{"compound": "Ba2AuAs", "space_group": "R3m", "method": "DFT (r2SCAN)", "remark": "doubtful", "hole mass (harmonic mean over directions) [m_e]": 2.812}
{"compound": "MgSeO4 (magnesium selenate)", "space_group": "Pmn21", "method": "DFT (r2SCAN)", "hole mass (harmonic mean over directions) [m_e]": 2.450}
{"compound": "Li4AgI5", "space_group": "R3m", "method": "DFT (PBEsol)", "hole mass (harmonic mean over directions) [m_e]": 0.663, "shear modulus (Hill average) [GPa]": 4.97, "Young's modulus (Hill average) [GPa]": 13.67, "elastic constant C11 [GPa]": 26.76, "elastic constant C12 [GPa]": 15.42}
{"compound": "Ba3La2Y2O9", "space_group": "R3", "method": "r2SCAN+D3(BJ)", "hole mass (harmonic mean over directions) [m_e]": 1.367}
{"compound": "BeZn4Se3Te2", "space_group": "Imm2", "method": "optB88-vdW+U", "hole mass (harmonic mean over directions) [m_e]": 0.289}
{"compound": "Cu4Fe2SiGeS8", "space_group": "Pm", "method": "DFT (r2SCAN)", "remark": "doubtful", "hole mass (harmonic mean over directions) [m_e]": 1.566}
{"compound": "K2HgSiS3Se", "space_group": "Cm", "method": "r2SCAN+D3(BJ)-ATM", "remark": "doubtful", "hole mass (harmonic mean over directions) [m_e]": 1.349}
{"compound": "Ga4Se3S5", "space_group": "P1", "method": "GLLB-SC", "hole mass (harmonic mean over directions) [m_e]": 1.419}